Calculated properties

gas-phase abstraction pathway from RhCl3 + GeH3 to RhCl2 + GeH3Cl by CCSD(T)//ωB97X-D3(BJ) (remark: the same calculation in ωB97M-V missed its lab check on transition metals' reaction enthalpies; a ground state's spin is unsure; a large T1 diagnostic) -> heat of reaction ΔH at 298 K -206.4 kJ/mol
amorphous In-Ga mixed oxide with a molar In-to-Ga ratio of 3:1, O atom (bonded to 3 In at 2.14 to 2.28 Å), defect-free, quenched sample 6 by r²SCAN (remark: such values missed their lab check; a learned potential made the glass; the sign means little, as η is near 1) -> ¹⁷O quadrupole coupling constant (C_Q) -3.24 MHz, asymmetry η$_Q$ of the quadrupole coupling tensor 1
the aqueous cleavage of the Si-N bond of Si(NHSiH3)(NH2)2-NH2 (a cluster model of silicon nitride) by H2F3⁻, 3 further explicit waters, etchant at 1 mol/L, associative path by PBE0-D3(BJ)/SMD//B3LYP-D4 (remark: this method missed its lab check; ωB97M-V's Si-N barriers are far below those from measured etch rates) -> Gibbs energy of activation at 25 °C taken as the largest increase from the reactants or any preceding minimum 29.4 kJ/mol, lg(k/s⁻¹) per bond from Eyring theory at 25 °C and c(etchant) = 1 mol/L 7.6
Pt at the coincidence interface of Mo(110) with O-terminated α-quartz SiO2(0001), most stable site, one solute atom per 1.19 nm², matched at 17:6 surface cells, rotated by 4.7°, SiO2 strained by -0.9% and -4.3% by r²SCAN (remark: an idealized interface, with no sites tried inside the SiO2; the partner has distorted) -> shortest Pt-Mo distance from the solute 2.59 Å, shortest Pt-O distance from the solute 3.21 Å, shortest Pt-Si distance from the solute 3.56 Å, Bader charge of the Pt solute -1.00 e, volume of the Voronoi polyhedron around the Pt solute 17.1 Å³